First-principles data

ScZn2 in P6/mmm, neutral antisite Zn on the Sc sublattice, supercell size: 36 atoms by DFT-r2SCAN -> density of states within about 0.4 eV of the Fermi energy 0.561 states/eV per atom